DFT results

compound, symmetry, system, functional, result
cubic K2NiVF6, "Fm-3m, cubic", -, DFT (r2SCAN), site magnetic moment (max.) 2.27 μB; saturation magnetic polarisation J_s 0.43 T; FM stabilisation energy against the most favourable competing order 8 meV per magnetic atom
Mn4Ni4PtGa, R-3m, -, DFT (r2SCAN), density ρ 9.27 g/cc; decomposition energy (negative if stable) 49 meV atom⁻¹; atomization energy per atom 4.38 eV/atom; DOS at E_F 0.70 per eV per atom
orthorhombic Hf2Co7, "Fmmm, orthorhombic", -, DFT (r2SCAN), volume per atom 12.8 Å³/atom
monoclinic CoMnO3(OH), "Pm, monoclinic", -, DFT (r2SCAN), density ρ 5.39 g/cc; decomposition energy (negative if stable) 30 meV atom⁻¹; atomization energy per atom 4.64 eV/atom
hexagonal SrAuSb, "P6_3/mmc, hexagonal", -, hybrid DFT (HSE06), formation enthalpy -0.98 eV/atom
trigonal LiTiReO6, "P312, trigonal", -, DFT (r2SCAN), formation enthalpy -2.28 eV/atom
G-phase Cr6Ni16Si7, -, "double counting: fixed, kelvin: 600", "PBEsol+DMFT at 600 K with a fixed double counting, paramagnetic", "band gap of the paramagnetic state from DMFT 0.0 eV; DMFT long-time local moment along one axis in the paramagnetic state, maximum over sites 4.0 μB; largest DMFT instantaneous on-site magnetic moment (z component) 4.13 μB"
orthorhombic RaSrSn, "Pnma, orthorhombic", -, hybrid DFT (HSE06), calculated electronic band gap 0.45 eV
cubic Na3AsS4, "I-43m, cubic", -, hybrid DFT (HSE06), calculated minimum vertical gap between the valence and conduction bands 2.69 eV
orthorhombic LiO2, -, -, r2SCANh, calculated minimum vertical gap between the valence and conduction bands 1.79 eV; density ρ 2.39 g/cc
rhombohedral CdCN2, "R-3m, rhombohedral", -, DFT (r2SCAN), formation enthalpy -0.02 eV/atom
monoclinic TlReCl6, "C2/c, monoclinic", -, hybrid DFT (HSE06), bandgap calculated with the HSE06 hybrid functional 0.64 eV
orthorhombic LiCuBeS2, "Fdd2, orthorhombic", -, r2SCANh, formation enthalpy -0.92 eV/atom
BaCoIO6, C2/m, -, r2SCAN+U, site magnetic moment (max.) 2.95 μB; saturation magnetic polarisation J_s 0.00 T; FM stabilisation energy against the most favourable competing order -10 meV per magnetic atom
orthorhombic CsNbO3, "Pbcm, orthorhombic", -, DFT (r2SCAN), density ρ 4.33 g/cc; decomposition energy (negative if stable) 108 meV atom⁻¹; atomization energy per atom 5.75 eV/atom
orthorhombic BaLaIn4, "Pmma, orthorhombic", -, DFT (r2SCAN), formation enthalpy -0.62 eV/atom
CaLu4ON4, I4/mmm, -, DFT (r2SCAN), modulus of rigidity 135.3 GPa; E-modulus 320 GPa
trigonal Cd3PCl3, "P-3m1, trigonal", -, HSEsol, formation enthalpy -0.85 eV/atom
Rb2AuInI6, Cm, -, r2SCAN+rVV10, net magnetic moment μ 0.00 μB per atom
orthorhombic NaEuAsS4, "Ama2, orthorhombic", -, DFT-PBE, site magnetic moment (max.) 6.70 μB; saturation magnetic polarisation J_s 0.00 T; FM stabilisation energy against the most favourable competing order -9 meV per magnetic atom
Nb2HgC, P63/mmc, no spin, DFT (r2SCAN), density ρ 10.52 g/cc; DOS at E_F 0.394 per eV per atom
tetragonal MgMn2Te3, "P4/nmm, tetragonal", -, r2SCAN+rVV10, formation enthalpy -0.68 eV/atom
tetragonal K2MoF6, "I4/mmm, tetragonal", -, DFT (r2SCAN), formation enthalpy -2.92 eV/atom
hexagonal Zr5Sb3Se, "P6_3/mcm, hexagonal", -, DFT (r2SCAN), net magnetic moment μ 0.00 μB per atom
monoclinic LiGa2IBr6, "P2_1, monoclinic", -, DD-RSH-CAM with spin-orbit coupling, calculated electronic band gap 5.95 eV
trigonal Ta2BO2, "P-3m1, trigonal", -, r2SCAN+rVV10, formation enthalpy -1.83 eV/atom
W2Te3Se, R3m, compare: mixture, PBEsol against the same mixture, E(compound) − E(competing-phase mixture) in PBEsol 27 meV atom⁻¹
monoclinic CaVO3, "C2/c, monoclinic", -, r2SCAN+U, net magnetic moment μ 0.00 μB per atom
Bi2OCl2F2, P-1, -, r2SCAN+rVV10, density ρ 6.61 g/cc; atomization energy per atom 3.61 eV/atom
tetragonal BaSrS4, "P4/nbm, tetragonal", -, DFT (r2SCAN), density ρ 3.79 g/cc; decomposition energy (negative if stable) 50 meV atom⁻¹; atomization energy per atom 4.23 eV/atom
orthorhombic UVS3, "Pnma, orthorhombic", -, DFT (r2SCAN), calculated electronic band gap 0.35 eV
tetragonal Sr2CoO2Cl2, "I4/mmm, tetragonal", -, DFT-PBE, site magnetic moment (max.) 2.01 μB; saturation magnetic polarisation J_s 0.22 T; magnitude of the spin polarisation P at the Fermi energy 81 %; FM stabilisation energy against the most favourable competing order 0.0 meV per magnetic atom